amorphous Ga-Zn oxide (Ga:Zn = 5:1), O atom (bonded to 3 Ga; 3.77 Å from the defect) at interstitial H (charge -1; as a hydroxyl; nearest metals Ga at 2.5 Å, Ga at 2.8 Å, Ga at 2.8 Å, Ga at 2.8 Å and Zn at 3.2 Å) by DFT (r2SCAN) (remark: not checked against measurements; a learned potential made the glass; metals trap two of the electrons; without the cell's charged background, about 0.2 eV higher per unit of positive charge; with the core hole its sign may differ) => initial-state O 1s binding-energy shift (relative to its element's mean in the defect-free film) 0.49 eV, initial-state O 1s binding-energy shift (relative to the same atom without the defect) -0.04 eV
amorphous InGaZnO4 (a-InGaZnO4), O atom (bonded to 2 In and 1 Ga; 3.48 Å from the defect) at an O vacancy with one H 4.1 Å away (charge -1; as H on metal; the missing O was bonded to 2 Ga and 1 Zn; the metals nearest to the vacant site are In at 2.0 Å, In at 2.1 Å, In at 2.4 Å, Ga at 2.8 Å and Ga at 3.5 Å) by DFT (r2SCAN) (remark: not checked against measurements; a learned potential made the glass; it may ionize in a larger cell; metals trap two of the electrons, and in HSE06 such forms are almost never as stable as charge +1; without the cell's charged background, about 0.2 eV higher per unit of positive charge; with the core hole its sign may differ) => initial-state O 1s binding-energy shift (relative to its element's mean in the defect-free film) -0.38 eV, initial-state O 1s binding-energy shift (relative to the same atom without the defect) -0.50 eV
amorphous In-Ga-O with In:Ga = 1:2, O atom (bonded to 1 In and 2 Ga; 3.12 Å from the defect) at interstitial H (charge -1; as H on metal; nearest metals Ga at 1.6 Å, In at 2.1 Å, Ga at 2.8 Å, Ga at 2.8 Å and Ga at 2.8 Å) by DFT (r2SCAN) (remark: not checked against measurements; a learned potential made the glass; usually not the lowest form at this charge; without the cell's charged background, about 0.2 eV higher per unit of positive charge; with the core hole its sign may differ) => initial-state O 1s binding-energy shift (relative to its element's mean in the defect-free film) -0.46 eV, initial-state O 1s binding-energy shift (relative to the same atom without the defect) 0.04 eV